First-principles data

| crystal | symmetry | case | method | remark | result | experimental value |
|---|---|---|---|---|---|---|
| ordered Zn0.5Hg0.5Se | P3m1, #156 | - | MN12-SX | - | calculated direct band gap 0.577 eV | - |
| CdAlSbS | R3m, #160 | - | DFT-r2SCAN | - | average volume per atom 27.3 Å3/atom | - |
| radium strontium selenide RaSrSe2 | R-3m, #166 | - | DFT-PBEsol | without LO-TO splitting | highest Γ-point phonon frequency 141 cm⁻¹ | - |
| Lu4PAsBi2 | P2/m | - | PET-OMat-S (machine-learned potential) | - | formation energy per atom -1.08 eV/atom | - |
| rubidium sodium phosphide RbNa2P | Pmmn, #59 | - | PET-OMAD-S (machine-learned potential) | - | average volume per atom 29.4 Å3/atom | - |
| AlCrO2Cl2 | Pmm2, #25 | - | r2SCAN+D3(BJ) | - | formation energy per atom -2.34 eV/atom | - |
| lithium copper aluminum selenide LiCuAl2Se4 | I-42m, #121 | - | MS2 | - | calculated bandgap 1.84 eV | - |
| HgIn4P4Se | R3m, #160 | - | DFT-HSE06 | - | average volume per atom 26.3 Å3/atom | - |
| barium calcium ruthenium oxide Ba2CaRuO6 | I4/m, #87 | - | DFT-r2SCAN | not the ground state; doubtful | formation energy per atom -2.43 eV/atom | - |
| barium magnesium chromium oxide Ba2MgCrO6 | Fm-3m, #225 | - | DFT-PBEsol | - | Voigt–Reuss–Hill shear modulus 80.66 GPa; Young's modulus (Voigt–Reuss–Hill average) 202.2 GPa; Poisson's ratio (Voigt–Reuss–Hill average) 0.253; polycrystalline longitudinal elastic wave velocity vl 6.346 km s⁻¹; aggregate shear-wave velocity VS 3.648 km s⁻¹ | - |
| barium calcium lithium phosphide BaCaLi2P2 | P-3m1, #164 | - | DFT-r2SCAN | - | volumetric mass density 3.183 g/cm³; ⟨dNN⟩ 2.758 Å; a-axis length 4.413 Å; lattice constant c 7.832 Å; average of the 3 shortest interatomic distances from the Li site 2.563 Å | - |
| francium scandium telluride FrScTe2 | P6_3/mmc, #194 | - | DFT-HSE06 | without LO-TO splitting | highest Γ-point phonon frequency 246 cm⁻¹ | - |
| CsRbLi2ZrSe4 | P2 | - | N12-SX | - | calculated bandgap 3.53 eV | - |
| Sr2AsPS6 | R3, #146 | - | HSE06+D3(BJ) | - | me* 0.96 m_0 | - |
| Ga5Al2As4Sb3 | R3m, #160 | biaxial ε∥ = -1%, (10-10) plane | DFT-PBEsol | - | strain energy 1.822 meV per atom; mean in-plane stress (negative in compression) -1.214 GPa | - |
| Hg3ZnSTe3 | R3m, #160 | biaxial ε∥ = +2.4%, (11-20) plane | Stillinger-Weber (force field) | - | average volume per atom 30.6 Å3/atom | - |
| stannite copper zinc silicon selenide | - | - | HSE03 | - | calculated bandgap 1.38 eV | Cu2ZnSiSe4 (wurtz-stannite, Pmn21): band gap 2.15 eV (indirect, E perpendicular to c, extrapolated to 0 K) |
| IrCu5 intermetallic | R32, #155 | - | DFT-PBEsol | - | DOS within ~0.2 eV of EF 0.483 states/eV per atom; Voigt–Reuss–Hill shear modulus 61.23 GPa; Young's modulus (Voigt–Reuss–Hill average) 166.4 GPa; elastic stiffness c11 293.5 GPa; elastic stiffness c12 174.7 GPa; elastic stiffness c13 127.1 GPa | - |
| ZrAu4 intermetallic | I4/m, #87 | - | BEEF-vdW | - | DOS within ~0.4 eV of EF 0.468 states/eV per atom | - |
| TaVCu6Zn4 intermetallic | I4/mmm, #139 | +1.2% [110]/[001] shear strain | DFT-HSE06 | - | calculated bandgap 0.00 eV | - |
| Mg2Al2S3Te2 | P-3m1, #164 | biaxial ε∥ = -2.4%, (0001) plane | M06 | - | calculated direct band gap 4.397 eV | - |
| cadmium selenide | Fm-3m, #225 | under 2 GPa | DFT (LDA) | without LO-TO splitting | highest Γ-point phonon frequency 119 cm⁻¹ | CdSe (wurtzite, P63mc) at ambient pressure: zone-centre TO phonon 21 meV (300 K, E1) |
| InAsSb2Se2Te4 | Pm, #6 | - | MACE-MPA-0 (machine-learned potential) | doubtful: it includes the strain energy of another functional's geometry | formation energy per atom -0.18 eV/atom | - |
| sodium barium oxide Na2BaO2 | P-3m1, #164 | - | DFT-PBEsol | - | bulk elastic modulus 61 GPa | - |
| cesium cadmium copper selenide CsCdCuSe2 | Cmme, #67 | - | DFT (LDA) | doubtful: it includes the strain energy of another functional's geometry | formation energy per atom -0.62 eV/atom | - |
| BaCdIn3 | I-4m2 | - | DFT-HSE06 | - | softest optical mode frequency at q = 0 (negative if unstable) 36.77 cm⁻¹ | - |
| beryllium mercury zinc selenide BeHgZnSe3 | Imm2, #44 | - | PET-OMat-S (machine-learned potential) | - | bulk elastic modulus 56 GPa | - |
| strontium hexafluorogermanate | Fm-3m, #225 | - | SevenNet-0 (machine-learned potential) | without LO-TO splitting | highest Γ-point phonon frequency 623 cm⁻¹ | - |
| In2Al2SbAs3 | Cm, #8 | - | PET-OMat-S+D3(BJ) (machine-learned potential) | without LO-TO splitting | highest Γ-point phonon frequency 352 cm⁻¹ | - |
| Be2Sn2P3As | C2, #5 | biaxial ε∥ = +1.2%, (001) plane | DFT-r2SCAN | - | softest optical mode frequency at q = 0 (negative if unstable) 99.86 cm⁻¹ | - |
| NbRh intermetallic | P4/mmm, #123 | - | BEEF-vdW | - | formation energy per atom -0.42 eV/atom | - |
| InGaSTe | Pm, #6 | - | DFT-PBEsol | - | aggregate shear-wave velocity VS 1.761 km s⁻¹; Debye temperature from elastic constants 196.7 K | - |